Simulation summary

PBEsol predicts that AlInCu<sub>2</sub>TeSe<sub>3</sub> in #1 (remark: doubtful: the gap is so narrow that the bands may be inverted) has an electron effective mass m* of 0.05 m_0.